Calculated properties

formula  space group  case  method  remark  result
3C-SiC:Bi (F-43m, [Bi] = 1.5×10²¹ cm⁻³, 3.12% of C sites)  -  periodic dopants in charge state q = 0, undoped lattice parameters from r2SCAN, w/o SOC  r2SCAN meta-GGA  not checked against measurements; the valence band edge is ill-defined  energy shift upon doping of the lowest component of the split valence band maximum -0.416 eV; VBM spectral weight (lowest split component) 56 %; change in energy with doping of the next-to-lowest level arising from valence band edge splitting 0.608 eV; spectral weight in the next-to-lowest level arising from valence band edge splitting 40 %
[In(C7H3NO4)(H2O)4]+ (solvent: water)  -  pentagonal bipyramidal, singlet, ligand bound by 2 carboxyl O and 1 ring N; ligand, in any protonation state: dipicolinate  ωB97M-V/SMD//B3LYP-D4 with no outer waters  -  energy of the highest occupied molecular orbital -10.213 eV; lowest unoccupied molecular orbital (LUMO) energy (state may be diffuse) -0.062 eV; continuum solvation energy -450.7 kJ/mol; dipole moment μ about the centre of mass 14.71 D
the Σ67 (337)[1-10] symmetric tilt grain boundary in rock-salt ZrN  -  -  LAK + Landauer transport  the same calculation in r2SCAN missed its lab check on pure metals' clean boundaries; a lower structure may exist  RA 2.20 fΩ m²; average electron reflection coefficient 71.2 %; Landauer–Büttiker conductance per unit area 0.3237 ×10¹⁵ S/m²
hafnium zirconium oxide (HfZrO4)  Pc  W_Hf-O_i pair, atomically ordered alloy, global-minimum geometry for each charge state q  r2SCAN meta-GGA  not checked against measurements  P_min (q = +2, E_F at VBM), lowest principal value of the elastic dipole tensor P_ij (P > 0 for expansion) -8.4 eV; intermediate principal value of the elastic dipole tensor (positive = expansive) for charge state +2, Fermi level at the VBM 7.4 eV; highest principal component of the elastic dipole tensor, P_max (charge state +2, Fermi level at the valence band maximum, positive for expansion of the host) 9.0 eV
wurtzite GaN  P6_3mc  Ge_N center, global-minimum configuration found for each charge state  HSE06 hybrid DFT  not checked against measurements  CTL (+1/0) referenced to the valence band edge, cell volume changed hydrostatically by -1.5% 1.387 eV; CTL (+1/0) referenced to the valence band edge, cell volume changed hydrostatically by +1.5% 1.370 eV; Fermi level above E_V at which the stable charge state changes between +1 and 0, with -2% biaxial strain in the (001) plane 1.428 eV; Fermi level above E_V at which the stable charge state changes between +1 and 0, with +2% biaxial strain in the (001) plane 1.074 eV; (+1/0) charge transition level above the VBM at -1% strain under uniaxial stress along [100], most favorable defect orientation 1.296 eV; (+1/0) charge transition level above the VBM at +1% strain under uniaxial stress along [100], most favorable defect orientation 1.296 eV
amorphous indium gallium zinc oxide with an atomic ratio of In:Ga:Zn = 1:1:2  -  O atom (neighbours Zn at 1.95 Å (which has 5 O), Zn at 1.98 Å (4 O), In at 2.13 Å (4 O), Zn at 2.13 Å (4 O); 3.34 Å from the defect) at an O vacancy (charge +1; the missing O was bonded to 2 In and 2 Zn; nearest metals Zn at 1.9 Å, In at 2.0 Å, In at 2.5 Å, Zn at 3.0 Å and Ga at 3.4 Å)  HSE06 on r2SCAN geometries  not checked against measurements; a learned potential made the glass; this form is never the stable one in HSE06  Fermi contact coupling A_iso of ¹⁷O -49.6 MHz; oxygen-17 principal hyperfine parameter A of smallest magnitude -36.6 MHz; intermediate-magnitude principal value of the ¹⁷O hyperfine tensor -36.8 MHz; ¹⁷O HFC tensor principal value of greatest magnitude -75.4 MHz
ZnInGaO4  R3m  Co on In's site, ordered model, neutral  r2SCAN meta-GGA  -  Co off-site displacement Δr 0.03 angstrom
gas-phase reaction cyclo[CH(CH3)CH2CH2CH2CH2] → cyclo[C(CH3)CH2CH2CH2CH2] + H  -  -  optB88-vdW//PBE0-D3(BJ)  not checked against measurements  enthalpy change for the reaction at 298 K 380.4 kJ/mol
Br⁻ formation from gaseous GaFBr2 by electron-induced ion-pair dissociation, leaving GaFBr⁺  -  -  CCSD(T)//ωB97X-D3(BJ)  not checked against measurements  thermodynamic threshold (T = 0 K) 8.69 eV
Si-Si scission by F⁻(aq) (Si model cluster: SiH(SiH3)(OH)-SiH3)  -  explicit solvation by 3 further H2O, 1 mol dm⁻³ etchant, by an associative mechanism  ωB97M-V/SMD//B3LYP-D4  this method missed its lab check  ΔE_elec of the reactant complex vs. separated reactants -45.6 kJ/mol; TS1 electronic energy relative to the free reactants (Si-F bond forms) -29.9 kJ/mol; first-intermediate (adduct) electronic energy relative to the free reactants -39.6 kJ/mol; electronic energy of the bond-cleaved second intermediate (new substituent at the center) measured from the reactants at infinite separation -12.5 kJ/mol; electronic energy of the third saddle point (H transfer) relative to the separated-reactant limit -5.5 kJ/mol; electronic energy of the product complex relative to the isolated reactants -123.0 kJ/mol
Si(001)-(2×1) with all other surface sites capped by H  -  reaction Ga(CH3)3(g) → Ga(CH3)2* + CH3* (dissociative adsorption) at the two atoms of one dimer (bare Ge and bare Ge), 2.36 nm² surface cell  rev-vdW-DF2//r2SCAN+rVV10  not checked against measurements  adsorption energy of the reactant before it reacts (negative values mean binding) -0.59 eV; reaction energy ΔE, separated reactants → product -2.03 eV
pristine Cu(111)  -  reaction Ru(EtCp)2 → C14H17Ru* + H* (by C-H scission; Ru(EtCp)2 = bis(ethylcyclopentadienyl)ruthenium) at a full inhibitor layer of 2,2,6,6-tetramethyl-3,5-heptanedione (enol) (bound by Hthd → C11H19O2* + ½ H2; 1.3 per nm²), lateral cell area 1.48 nm², under 10 Pa of gas  transition-state theory on optB88-vdW//r2SCAN+rVV10  not checked against measurements; assumes that the H is carried off; the inhibitors move aside, over an unknown barrier; with estimated vibrations  log10 of net reaction events per site per second at 150 °C, disregarding competing reactions -7.5; log10 of net reaction events per site per second at 250 °C, disregarding competing reactions -6.2; log10 of net reaction events per site per second at 350 °C, disregarding competing reactions -5.2
hexagonal La2O3  P-3m1  interstitial C, with the pure elements as reservoirs  rev-vdW-DF2 with HSE06 band edges  a lower state may be missing; not checked against measurements  formation energy for E_F in the middle of the band gap 4.03 eV; most stable charge state with the Fermi level at midgap 4 e
bcc Mo(110) roughened by 0.5 monolayer of its own atoms on random lattice sites and then with 3.6 Cl atoms per nm², deposited at random and annealed  -  arithmetic mean, n = 2 samples, simulation cell 112 Å² in area  r2SCAN meta-GGA  not checked against measurements  fraction of reflected electrons with conserved in-plane wavevector 0.27; electron interband reflection coefficient 0.46
CH3CH2NHCH3* dissociation to CH3NHCH2CH2* + H* on the NiSi(111) surface exposing both Ni and Si  -  -  harmonic transition-state theory on optB88-vdW//rev-vdW-DF2  the same calculation in rev-vdW-DF2 missed its lab check on barriers  log10 k_f(200 °C) in s⁻¹ -2.4; log10 k_f(300 °C) in s⁻¹ 0.1; log10 k_f(400 °C) in s⁻¹ 1.9; log10 of the reverse rate coefficient in s⁻¹ per surface site at 300 °C, for unit coverages of the reacting species -3.6; log10 of the reactive sticking probability at 300 °C -4.0
S substituting for Ti at the (131) twin boundary in C54 TiSi2  -  one solute atom per 0.73 nm², with a the shortest axis and c the longest  RPBE  not checked against measurements; the solute relaxes over 1 Å off that site  E_seg,min (from a substitutional site in bulk TiSi2, negative if bound) -0.80 eV
the aqueous reaction HF + GeHF3 → GeF4 + H2  -  undissociated molecules at 1 mol/L in pure water, no explicit solvent  DLPNO-CCSD(T)/CBS//B3LYP-D4 plus ωB97M-V/SMD solvation  checked against only a few measurements; the continuum hydrates HF too weakly  reaction Gibbs energy Δ_rG at 25 °C 15.8 kJ/mol
LaPd intermetallic  Cmcm  b > c > a  r2SCAN + Boltzmann transport with electron-phonon scattering  this method missed its lab check on Hall coefficients for a constant mean free path  low-field Hall coefficient R_0 for H ∥ a at T = 295 K -1.46 ×10⁻¹⁰ m³/C; low-field ordinary Hall constant at 295 K for a field applied along the b direction (positive if hole-like) 1.12 ×10⁻¹⁰ m³/C; ordinary part of the weak-field Hall coefficient at 295 K for H//c (R_H < 0 if electron-like) -0.380 ×10⁻¹⁰ m³/C; ordinary R_H at 295 K (low-field limit, directional average, negative if electron-like) -0.242 ×10⁻¹⁰ m³/C; 295 K Hall mobility calculated from directional means (phonon scattering only) 1.1 cm²/(V s)
monoclinic ZrO2  P2_1/c  As_Zr center, direction-averaged, q = -1, n_def = 1e20 cm⁻³, carrier-phonon scattering not included  HSE06 (partly with r2SCAN force constants) + T-matrix and Boltzmann transport  the same calculation in r2SCAN missed its lab check on dopants that give free carriers; the defect's scattering is probably a little low; the host's anharmonic force constants fit less well than usual  κ_lat at 300 K with the defect modeled as a pure force-constant perturbation 9.99 W/m-K
bare W(110) surface  -  C atom (bonded to 2 H and 2 C) of intact adsorbed (2,4-dimethylpentadienyl)(ethylcyclopentadienyl)ruthenium, adsorption density 0.88 nm⁻²  r2SCAN ΔSCF on r2SCAN+rVV10 geometries  not checked against measurements; partly dissociated, with a bond stretched by over 18%  core-level C 1s binding-energy shift (relative to C bonded to 2 H and 2 C in gaseous Ru(EtCp)(dmpd), after adding the adsorbate-free surface's work function) -0.53 eV; initial-state part of the C 1s shift (relative to C bonded to 2 H and 2 C in gaseous Ru(EtCp)(dmpd), after adding the adsorbate-free surface's work function) 1.57 eV; final-state (screening) part of the C 1s shift (relative to C bonded to 2 H and 2 C in gaseous Ru(EtCp)(dmpd), after adding the adsorbate-free surface's work function) -2.10 eV
an adlayer of CH3O on Al-terminated θ-CuAl2(001)  -  1.46 nm² cell  RPBE//rev-vdW-DF2  not checked against measurements  integral formation energy per adsorbate at 0.7 nm⁻² coverage, vs. CH4(g), H2O(g) and H2(g) 0.22 eV; integral formation energy per adsorbate at 2.7 nm⁻² coverage, vs. CH4(g), H2O(g) and H2(g) 0.33 eV
AlHCl adsorbate on Co(0001)  -  -  rev-vdW-DF2  -  d_min(Al–Co), adsorbate Al to surface Co 2.44 angstrom; d_min(Cl–Co), adsorbate Cl to surface Co 2.41 angstrom; d(Al–Cl) in the adsorbate 2.31 angstrom; d(Al–H) in the adsorbate 1.59 angstrom
Ge-O bond breaking by HCl(aq) in GeO2 modeled as a GeCl2(OH)-OGeH3 cluster  -  extra explicit H2O: 3, etchant: 1 mol/L, preassociated, mechanism: associative  PBE0-D3(BJ)/SMD//B3LYP-D4  this method missed its lab check  maximum Gibbs energy rise from the reactants or any minimum to a later transition state at 25 °C 44.6 kJ/mol; log10 of the Eyring rate constant per bond (s⁻¹) at 25 °C and 1 M preassociated etchant 5.0
germanium (space group Fd-3m) substitutionally doped with phosphorus to 6.8×10²⁰ atoms/cm³ (1.56 atomic percent)  -  periodic neutral impurities, r2SCAN lattice of the undoped host, spin-orbit coupling neglected, conduction band minimum taken at the L point  LAK on r2SCAN geometries  not checked against measurements  dopant scattering strength for electrons 0.02 eV from the band edge at scattering vector 0.96 Å⁻¹, as rms matrix element times cell volume 110 eV Å³
polar orthorhombic (Pca21) Hf0.5Zr0.5O2 with La on 6.25% of the cation sites and compensating vacancies on 1.56% of the O sites  -  (001) growth plane, +2% biaxial strain, disorder represented by a single quasi-random Hf15Zr15La2O63 supercell  r2SCAN meta-GGA  not checked against measurements  lattice parameter a 5.404 angstrom; b-axis lattice constant 5.179 angstrom; c lattice parameter 5.070 angstrom
the gas-phase dissociation AlCl(NH3) → Al(NH3) + Cl  -  -  r2SCAN-D4//ωB97X-D3(BJ)  not checked against measurements; a structure keeps a stray imaginary mode  D_0 5.09 eV
free pair of neutral krypton and bismuth atoms  -  pair energy minus the sum of the isolated-atom energies, lowest state found  scalar-relativistic PBE0  not checked against measurements; lacks spin-orbit coupling, which matters here  interatomic potential at 1.1 Å 185.0 eV; interatomic potential at 1.2 Å 125.4 eV; interatomic potential at 1.3 Å 86.45 eV; interatomic potential at 1.4 Å 60.25 eV; interatomic potential at 1.5 Å 42.25 eV; interatomic potential at 1.6 Å 29.74 eV
free pair of neutral oxygen and arsenic atoms  -  lowest state found, positive when the dipole vector (− to +) points toward As  scalar-relativistic r2SCAN  -  dipole moment function μ(R) at R = 0.45 Å -0.59 D; dipole moment function μ(R) at R = 0.5 Å 0.35 D; dipole moment function μ(R) at R = 0.6 Å -4.26 D; dipole moment function μ(R) at R = 0.7 Å -3.33 D; dipole moment function μ(R) at R = 0.8 Å -1.97 D; dipole moment function μ(R) at R = 0.9 Å -1.20 D
free pair of neutral beryllium and carbon atoms  -  spin-polarized (unrestricted), lowest state found  scalar-relativistic r2SCAN  -  expectation value of the S² operator with the atoms 0.6 Å apart 0.00; expectation value of the S² operator with the atoms 0.7 Å apart 0.00; expectation value of the S² operator with the atoms 0.8 Å apart 0.00; expectation value of the S² operator with the atoms 0.9 Å apart 0.00; expectation value of the S² operator with the atoms 1 Å apart 0.00; expectation value of the S² operator with the atoms 1.1 Å apart 2.01
reaction CH2F2(g) + e⁻ → CHF2⁻(g) + H(g)  -  -  B2GP-PLYP-D3(BJ)//ωB97X-D3(BJ)  not checked against measurements  thermodynamic threshold (T = 0 K) 3.61 eV
aqueous cleavage of the Si-Si bond of SiH3-SiH3 (a cluster model of silicon) by HF2⁻ with NH4⁺  -  extra explicit H2O: 3, etchant: 1 mol/L, preassociated, mechanism: associative  DLPNO-CCSD(T)/CBS//B3LYP-D4 plus ωB97M-V/SMD solvation  this method missed its lab check  ΔG_RC relative to isolated reactants (T = 25 °C) 28.1 kJ/mol; Gibbs energy of activation Δ‡G for TS1 measured from the isolated reactants (formation of the Si-F bond, 25 °C) 92.6 kJ/mol; free energy ΔG of the reaction intermediate referenced to infinitely separated reactants (adduct, 25 °C) 77.1 kJ/mol; Gibbs free energy of TS2 (Si–Si cleavage and H transfer) relative to the separated reactants at 25 °C 109.3 kJ/mol; ΔG of the product complex vs. separated reactants (25 °C) -72.0 kJ/mol
gas-phase reaction TaCl4(OiPr) → TaCl3(OiPr) + Cl  -  -  a collision-limit estimate on PBE0-D3(BJ)  not checked against measurements  common logarithm of an upper bound on the high-pressure-limit rate constant in s⁻¹ at 200 °C -24.2; common logarithm of an upper bound on the high-pressure-limit rate constant in s⁻¹ at 300 °C -16.9; common logarithm of an upper bound on the high-pressure-limit rate constant in s⁻¹ at 400 °C -11.8